Simulation summary

crystal & symmetry & functional & result \\
\hline
tetragonal MgCu$_4$Al$_3$ & P4/mmm, tetragonal & DFT-r2SCAN & interband ε2 (0.5 eV) 31; interband ε2 (0.75 eV) 18; interband ε2 (1 eV) 25; interband ε2 (1.25 eV) 36; interband ε2 (1.5 eV) 32; interband ε2 (2 eV) 37 \\
brookite (titanium(IV) oxide) & - & r2SCAN + SOC & valence spin splitting 0.00 meV; valence spin splitting coefficient α 0.00 eV Å; conduction spin splitting 0.00 meV; conduction spin splitting coefficient α 0.00 eV Å \\